Simulation summary

| Crystal | Space group | Theory | Density of states within about 0.2 eV of the Fermi level [states/eV per atom] |
|---|---|---|---|
| chromium tetraphosphide | C2/c, monoclinic | DFT (LDA) | 0.195 |